DFT results

formula & space group & functional & permittivity at 633 nm (ε1) & permittivity at 633 nm (ε2) \\
\hline
Ti3TlC & Pm-3m & r2SCAN meta-GGA & 16 & 18 \\